DFT results

Experimentally, Ag3Ge5P6 (I-43m) has a band gap of 0.76 eV (single crystal, p-type). Ag3Ge5P6 (space group I-43m) (start: r²SCAN) was studied in GW (G0W0@r²SCAN), where its theoretical band gap equals 0.89 eV.
Ag3Mg2O2(AsO4) (space group Cm) was studied in DFT (r2SCAN), where its E_form equals -1.42 eV atom⁻¹.
Within DFT (r2SCAN), the VW4Ge3(100) surface (space group I4/mcm) is found to have a WF of 4.23 eV.
Pr5Si4 (space group P6/mmm) was studied in DFT (r2SCAN) (remark: 4f levels left out), where its theoretical band gap equals 0.00 eV.
Within r²SCAN+U, Sr6Mn2Fe2O13 (space group P4/mmm) is found to have an E_form of -2.60 eV atom⁻¹.
Na2Lu4Si9ON16 (space group Cm) was studied in DFT (r2SCAN), where its E_form equals -1.53 eV atom⁻¹.
the W35C36(110) surface (space group Cm) was studied in DFT (r2SCAN), where its surface energy σ equals 3.41 J/m².
Mg11Zn4TiS16 (space group I-42m) was studied in DFT (r2SCAN), where its density equals 2.58 g/cm^3, its decomposition energy (negative if stable) equals 75 meV per atom and its cohesive energy per atom equals 3.82 eV atom⁻¹.